DFT results

compound & space group & case & theory & result & observed \\
\hline
hafnium(IV) nitride(001) & C2/m, No. 12 & 5.4 Å thin film & HSE & calculated band gap E$_g$ 2.8 eV & bulk Hf3N4 (cubic Th3P4 type, I-43d): band gap 1.8 eV (nearly direct; spectroscopy combined with theory, soft X-ray spectroscopy) \\
ZrTaW2C4 & P21/m & - & r²SCAN+D3(BJ)+SOC & density of electronic states g(E) within roughly 0.4 eV on either side of the Fermi level 0.235 states/eV per atom & - \\
ordered InP$_{0.625}$As$_{0.375}$ & P3m1, No. 156 & neutral In vacancy ($\mathrm{V_{In}}$) (site 2 of 8), cell size N$_{atoms}$ = 48 & r²SCAN & mean outward relaxation of the nearest neighbours around the defect -0.256 Å; maximum atomic displacement in the host lattice 0.361 Å & - \\
titanium telluride Ti$_2$Te & I4/mmm, No. 139 & (101) slab, 13.0 Å thin film & LDA+SOC & work function 3.1 eV & - \\
niobium vanadium carbide NbVC & P3m1, No. 156 & neutral C vacancy ($\mathrm{Vac_{C}}$) (next to 6 V), 36-atom simulation cell, with respect to the elemental phases & SevenNet-l3i5 (machine-learned potential) & formation enthalpy 2.3 eV & - \\
HfSn$_2$S$_2$Se$_4$ & C2/m, No. 12 & freestanding sheet, 1 ML & PET-OMat-S+D3(BJ) (machine-learned potential) & cleaving energy 0.3 J/m^2 & - \\
niobium chromium sulfide NbCrS$_5$ & P2$_1$/m, No. 11 & - & r²SCAN & net magnetization 0.4 μ_B/atom & - \\
Sc3CoAl5 & Amm2 & Ni substituting for Co, 1 in 4 & LDA & density of electronic states g(E) within roughly 0.4 eV on either side of the Fermi level 0.516 states/eV per atom & - \\